First-principles data

formula & space group & system & functional & remark & result \\
\hline
ZnSr$_{2}$SbP & P2$_{1}$/m & antimony-site carbon (CSb), at the chemical potential limit most favorable to the defect & r2SCAN+rVV10 with HSE06 band edges & - & formation energy with Fermi level in mid gap 3.35 eV \\
AlFeF$_{5}$ & Immm & (011) surface, F termination above Fe and, on the other side, F termination above AlF & r2SCAN+U & - & mean surface energy 0.88 J/m²; filled surface states above valence top 0.13 eV; empty surface states below conduction bottom 1.01 eV; mean tensile surface stress averaged over directions 0.4 N/m \\
ordered Mg$_{0.5}$Zn$_{0.5}$O & R$\bar{3}$m & - & r²SCAN & - & nearest neighbours (Mg–O) 2.10 Å; nearest neighbours (Zn–O) 2.14 Å \\
gadolinium oxyorthosilicate & P2$_{1}$/c & (010) surface, O termination above GdO, from the bulk band edges & r²SCAN & - & electron affinity 1.98 eV \\
monoclinic zinc metasilicate pyroxene & - & (110) surface, O termination above Zn & r²SCAN & - & filled surface states above valence top 0.72 eV; tensile surface stress averaged over directions 1.9 N/m \\
sinoite (disilicon dinitride oxide) & - & vacancy–boron defect pair (VN–BSi) & PBE0 & B_Si–v_N can rearrange into a lower defect & transition level above valence band (0/-2) 5.72 eV \\
Al$_{3}$RhHf$_{2}$ & R$\bar{3}$m & (01$\bar{1}$2) surface, half a layer of Al termination above Hf & r²SCAN & - & work function 4.03 eV \\
Ca2Au3GaAl4 & P-4m2 & (001) surface, ending in Au over 2 Al & r²SCAN & - & work function 4.64 eV \\
BaP$_{10}$ & Cmc2$_{1}$ & (010) surface, BaP termination above 2 P, from the bulk band edges & HSE & - & ionization potential 4.58 eV \\
double perovskite NbScBa$_{2}$O$_{6}$ & - & (111) surface, half a layer of Sc termination above BaO$_{3}$ & r²SCAN & - & surface energy 1.59 J/m² \\
CrMoY$_{2}$Si$_{2}$C & Cm & (20$\bar{1}$) surface, half a layer of Y termination above Cr and, on the other side, half a layer of Y termination above C & r²SCAN & - & mean surface energy 2.14 J/m²; mean tensile surface stress averaged over directions 0.2 N/m \\
BeZnSe$_{2}$ & I$\bar{4}$2d & native selenium interstitial ($\mathrm{Se_{i}}$) & HSE & - & transition level above valence band (+2/+1) 0.34 eV; transition level below conduction band (+2/+1) 3.27 eV; transition level above valence band (+1/0) 0.51 eV; transition level below conduction band (+1/0) 3.10 eV; transition level above valence band (0/-2) 3.24 eV; transition level below conduction band (0/-2) 0.37 eV \\